{"formula": "gas-phase ion-pair dissociation e⁻ + ZrFCl2 → ZrCl2⁺ + F⁻ + e⁻", "xc": "ωB97M-V//ωB97X-D3(BJ)", "remark": "not checked against measurements", "thermochemical threshold energy at 0 K [eV]": 10.70}
{"formula": "amorphous phase of In-Ga-Zn-O with 2:1:1 cation stoichiometry", "case": "O atom (bonded to 2 In, 1 Ga and 1 Zn; 3.03 Å from the defect) at interstitial H (charge +1; as a hydroxyl; nearest metals Zn at 2.5 Å, In at 2.6 Å, In at 2.7 Å, In at 2.9 Å and In at 3.2 Å)", "xc": "r²SCAN", "remark": "not checked against measurements; a learned potential made the glass; without the cell's charged background, about 0.2 eV higher per unit of positive charge; with the core hole its sign may differ", "initial-state O 1s binding-energy shift (relative to its element's mean in the defect-free film) [eV]": -0.02, "initial-state O 1s binding-energy shift (relative to the same atom without the defect) [eV]": 0.10}
{"formula": "bare m-HfO2(-111) with adsorbed BH3", "case": "molecular adsorption, coverage 0.76 nm⁻²", "xc": "r2SCAN+rVV10", "shortest bond from adsorbate B to surface Hf [Å]": 2.73, "shortest bond from adsorbate H to surface Hf [Å]": 2.10, "shortest bond from adsorbate B to surface O [Å]": 1.48, "largest change in B-H bond length on adsorption [Å]": 0.088}
{"formula": "transition state of the gas-phase reaction RuO4 + SiF(OH)(OSiH3)2 → RuO3(OSiF(OSiH3)2)(OH)", "case": "singlet path; second reactant: a molecular model of a silanol beside a fluoride; surface modeled: silica", "xc": "ωB97X-D3(BJ)", "H-O distance (breaking bond) [Å]": 1.34, "H-O Mayer bond order (breaking bond)": 0.29, "Ru-O distance (forming bond) [Å]": 2.23, "Ru-O Mayer bond order (forming bond)": 0.48, "H-O distance (forming bond) [Å]": 1.11, "H-O Mayer bond order (forming bond)": 0.64}
{"formula": "the reaction CH2N* → CH2* + N* on Mo(111)", "xc": "harmonic transition-state theory on RPBE//rev-vdW-DF2", "log10 of the forward rate constant in s⁻¹ (200 °C)": 5.1, "log10 of the forward rate constant in s⁻¹ (300 °C)": 6.6, "log10 of the forward rate constant in s⁻¹ (400 °C)": 7.6, "log10 of the backward rate constant in s⁻¹ (300 °C, per site at unit coverages)": 0.8}
{"formula": "dissociation of gaseous ZrCl3(NCO) into ZrCl3 and NCO", "xc": "ωB97M-V//ωB97X-D3(BJ)", "remark": "not checked against measurements", "bond dissociation energy at 0 K [eV]": 4.96}
{"formula": "H atom transfer from adsorbed CH2NH to the Si-terminated C54-TiSi2(111) surface, leaving CHNH*", "xc": "rev-vdW-DF2", "remark": "not checked against measurements", "reaction energy (each species adsorbed separately) [eV]": 0.11}
{"formula": "amorphous phase of In-Ga-Zn-O with 5:1:6 cation stoichiometry", "case": "In atom (bonded to 6 O at 2.10 to 2.25 Å), sample 1, generated by quenching, no defect introduced", "xc": "HSE06 on r2SCAN geometries", "remark": "such values missed their lab check, which had only other elements; a learned potential made the glass", "quadrupole coupling C_Q of ¹¹⁵In [MHz]": 91}
{"formula": "Ca2MgPd2", "sg": "Immm, no. 71", "xc": "r²SCAN", "remark": "not checked against measurements", "share of the projected density of states at the Fermi level (Pd p orbitals) [%]": 9, "share of the projected density of states at the Fermi level (Pd d orbitals) [%]": 12}
{"formula": "amorphous phase of In-Ga-Zn-O with 5:1:3 cation stoichiometry", "case": "O atom (neighbours Zn at 1.99 Å (which has 5 O), In at 2.16 Å (5 O), In at 2.18 Å (6 O), In at 2.28 Å (5 O)), undefected host, quenched structure no. 3, broadening width 1 eV, energies corrected to reproduce the experimental peak in ZnO", "xc": "LAK with a full core hole on r2SCAN geometries", "remark": "such values missed their lab check; a learned potential made the glass", "onset of the O K-edge absorption (where the cross-section reaches 0.25 Mb) [eV]": 531.41, "centroid of the O K-edge absorption (over 528 to 548 eV) [eV]": 538.38, "peak energy of the O K-edge absorption (1st of 3 peaks) [eV]": 532.7, "peak energy of the O K-edge absorption (2nd of 3 peaks) [eV]": 534.9, "peak energy of the O K-edge absorption (3rd of 3 peaks) [eV]": 538.5}
{"formula": "zincblende SiGe", "case": "H_i-C_Si, ordered alloy, 0 charge state, total spin 1/2, near-C3v symmetry", "xc": "PBEsol on HSE06 geometries", "net spin on all the C atoms [electrons]": 0.05, "net spin on all the Ge atoms [electrons]": 0.57, "net spin on all the H atoms [electrons]": 0.10, "net spin on all the Si atoms [electrons]": 0.28}
{"formula": "a 2-atom Co cluster on bare RuO2(110)", "case": "unreacted with the surface", "xc": "r2SCAN+rVV10", "remark": "this method missed its lab check; rests on an intact structure that is metastable against reacting with the surface; the slab's magnetism may be an artefact", "energy of the heaped or upright form less the flat-lying form [eV]": 1.95}
{"formula": "oxygen vacancy near the a-Al2O3/a-InGaZnO4 interface", "case": "interface 2, depth 5.1 Å into a-InGaZnO4, CN(In) = 2, CN(Zn) = 2", "xc": "HSE", "remark": "one site in one model", "net spin moment (charge state +2) [μB]": 0.00, "shortest distance across the vacancy, Zn-In (charge state +2) [Å]": 3.54}
{"formula": "amorphous In-Ga-Zn oxide (In:Ga:Zn = 1:1:2)", "case": "Zn atom (bonded to 4 O; 2.59 Å from the defect) at interstitial H (charge -1; as H on metal; nearest metals Zn at 1.6 Å, Zn at 1.9 Å, Zn at 2.6 Å, Ga at 2.8 Å and Zn at 3.2 Å)", "xc": "r²SCAN", "remark": "not checked against measurements; a learned potential made the glass; usually not the lowest form at this charge; without the cell's charged background, about 0.2 eV higher per unit of positive charge; with the core hole its sign may differ", "initial-state Zn 1s binding-energy shift (relative to its element's mean in the defect-free film) [eV]": 0.07, "initial-state Zn 1s binding-energy shift (relative to the same atom without the defect) [eV]": -0.02}
{"formula": "Ge(111) with a single hydrogen atom chemisorbed on each first-layer germanium atom", "case": "etch step (*Ge)3GeH + HF(g) → (*Ge)3GeF + H2(g) (HF replacing H), supercell cross-section 1.25 nm²", "xc": "HSE06-D3(BJ)//r2SCAN+rVV10", "remark": "r2SCAN+rVV10 missed its lab check on barriers", "activation barrier (from the adsorbed state) [eV]": 1.56, "transition-state energy (relative to the separated reactants) [eV]": 1.42, "reverse barrier (from the adsorbed products) [eV]": 1.71}
{"formula": "aqueous conversion of [Cu(SO4)2(H2O)4]²⁻ (octahedral, doublet, ligand bound by 2 sulfuryl O) to [Cu(SO4)2(H2O)3]²⁻ (square pyramidal, doublet, ligand bound by 2 sulfuryl O)", "case": "balanced by liquid water; ligand, in any protonation state: sulfate", "xc": "PBE0-D3(BJ)/SMD//B3LYP-D4 with no outer waters", "remark": "not checked against measurements", "standard Gibbs energy change at 25 °C [kJ/mol]": -8.4}
{"formula": "bare TiN(100)", "case": "reaction [C2H5S]* + MoO2Cl2 → Cl* + [C2H5S]MoO2Cl at a full inhibitor layer of ethanethiol (bound by EtSH → C2H5S* + ½ H2; 5.0 per nm²), 1.78 nm² cell", "xc": "rev-vdW-DF2//r2SCAN+rVV10", "remark": "not checked against measurements; other bonds change too", "reaction energy (from the separated reactants to the separated products) [eV]": 0.03}
{"formula": "atomic H adsorbed on Si-terminated PtSi(011) (axes b < a < c)", "case": "cell cross-section 1.58 nm^2", "xc": "RPBE//rev-vdW-DF2", "remark": "not checked against measurements; the surface itself rearranges", "mean formation energy per adsorbate (15.2 per nm², against H2(g)) [eV]": 0.03, "mean formation energy per adsorbate (17.7 per nm², against H2(g)) [eV]": 0.11, "mean formation energy per adsorbate (20.3 per nm², against H2(g)) [eV]": 0.19, "mean formation energy per adsorbate (23.4 per nm², against H2(g)) [eV]": 0.29}
{"formula": "hydroxylated (-111) surface of monoclinic ZrO2 with 4.5 bridging OH groups per nm²", "case": "surface Zr atom (bonded to 6 O, and to F of the adsorbate; 1.5 Å below the adsorbate-free surface's top heavy atom; one of 2 alike) beside reacted ClF3 (split into ClF (on O) and 2 × F (on Zr)), 0.75 nm⁻² coverage", "xc": "r2SCAN ΔSCF on r2SCAN+rVV10 geometries", "remark": "its lab check passed, but had no case like this; its calibration, in a metal, may not carry over; other products may be lower; less sure for a transition metal in a compound", "core-level Zr 3d5/2 binding energy (from the vacuum level of the adsorbate-free surface, calibrated to one measured line) [eV]": 186.22}
{"formula": "SiH3F(ads) on Mo3Si(110) with Si termination", "xc": "RPBE//rev-vdW-DF2", "remark": "the same calculation in rev-vdW-DF2 missed its lab check", "adsorption energy (negative if bound) [eV]": -0.99, "formation energy (against HF(g), SiH4(g) and H2(g)) [eV]": -1.97}
{"formula": "low-density amorphous InGaZnO4 (5.24 g/cm³)", "case": "O atom (bonded to 1 In, 1 Ga and 1 Zn; 3.70 Å from the defect) at interstitial H (charge +1; as a hydroxyl; nearest metals Zn at 2.5 Å, In at 2.7 Å, Ga at 3.2 Å, Ga at 3.4 Å and Zn at 3.5 Å)", "xc": "HSE06 on r2SCAN geometries", "remark": "such values missed their lab check; a learned potential made the glass", "quadrupole coupling C_Q of ¹⁷O [MHz]": 5.24}
{"formula": "Cu monomer on Co(0001) with a quarter of the first-layer atoms replaced by Bi", "xc": "transition-state theory on RPBE", "remark": "not checked against measurements; the adatom is metastable, as it's lower once it enters or rearranges the surface; the added element's arrangement is assumed", "rate per path of hopping in the easiest direction (25 °C) [s⁻¹]": 180000, "rate per path of hopping in the easiest direction (100 °C) [s⁻¹]": 4.6e+06, "rate per path of hopping in the easiest direction (250 °C) [s⁻¹]": 1.9e+08, "rate per path of hopping in the easiest direction (400 °C) [s⁻¹]": 1.5e+09}
{"formula": "gas-phase abstraction Ir(acac)(CO)2 + OH → Ir(CH3C(O)CHC(CH2)O)(CO)2 + H2O", "case": "acac: acetylacetonate", "xc": "ωB97M-V//ωB97X-D3(BJ)", "remark": "this method missed its lab check on transition metals' reaction enthalpies", "reaction enthalpy at 298 K [kJ/mol]": -94.6, "Gibbs energy of reaction at 100 °C and 1 bar [kJ/mol]": -97.6, "Gibbs energy of reaction at 200 °C and 1 bar [kJ/mol]": -98.8, "Gibbs energy of reaction at 300 °C and 1 bar [kJ/mol]": -100.0, "Gibbs energy of reaction at 400 °C and 1 bar [kJ/mol]": -101.4}
{"formula": "Cu2Al3", "sg": "P-3m1, no. 164", "case": "point defect V_Cu", "xc": "LAK + defect scattering theory", "remark": "not checked against measurements", "residual resistivity in the dilute limit (averaged over directions) [μΩ cm per at.%]": 3.95}